First-principles data

| Crystal | System | Functional | Remark | Result |
|---|---|---|---|---|
| bare Ru(10-10) | MoO2Cl2 adsorbed on a full inhibitor layer of (dimethylamino)trimethylsilane (bound by SiMe3(NMe2) → SiC5H14N* + ½ H2; 2.2 per nm²), 0.92 nm² cell | rev-vdW-DF2//r2SCAN+rVV10 | not checked against measurements; its electronic state is in doubt; r2SCAN+rVV10's magnetism here may be an artefact | molecular adsorption energy (negative if bound) -3.40 eV |
| clean (100)-oriented TiN surface | reaction Mo(CO)6 → Mo(CO)5* + CO* at a full inhibitor layer of butylphosphonic acid (bound by BuPO3H2 → PC4H10O3* + ½ H2; 5.6 per nm²), less one molecule per cell,, in-plane cell area 1.78 nm² | r2SCAN+rVV10 | not checked against measurements; a surface atom is drawn up, over an unknown barrier; from a constrained structure, not a true saddle | transition-state level, with the zero of energy at the separated reactants 5.08 eV; shift of the transition-state energy by the inhibitor, inhibited less uninhibited surface, each at its best site 6.17 eV |
| amorphous HfO2 with 6.7 × 10¹⁴ F atoms/cm² | reaction [C6H6N]H* + Ru(EtCp)2 → [C6H6N]Ru(EtCp)* + EtCpH (Ru(EtCp)2 = bis(ethylcyclopentadienyl)ruthenium) at a full inhibitor layer of aniline (bound by aniline → aniline*; 3.3 per nm²), cell footprint 1.19 nm², gas pressure set to 10 Pa | transition-state theory on optB88-vdW//r2SCAN+rVV10 | not checked against measurements; a higher saddle may lie on the way; a spectator ligand has slipped on or left its metal; one patch of a glass that a learned potential made; the slab has a lower form; with estimated vibrations | Arrhenius E_a of the reaction from the adsorbed state at 250 °C 4.12 eV; common logarithm of the forward reaction rate coefficient (per second, from the adsorbed state) at 250 °C -26.4; log10 of the reverse rate constant in s⁻¹ at 250 °C 5.7; log10 of the reaction probability at 250 °C -35.4 |
| pristine W(110) | reaction SiH2(NEt2)2 → SiH(NEt2)2* + H* (SiH2(NEt2)2 = bis(diethylamino)silane) at a full inhibitor layer of aniline (bound by aniline → C6H6N* + ½ H2; 2.7 per nm²), less one molecule per cell,, in-plane cell area 1.48 nm² | rev-vdW-DF2//r2SCAN+rVV10 | not checked against measurements; an unconfirmed saddle | transition-state level, with the zero of energy at the separated reactants -2.10 eV; shift of the transition-state energy by the inhibitor, inhibited less uninhibited surface, each at its best site 1.31 eV |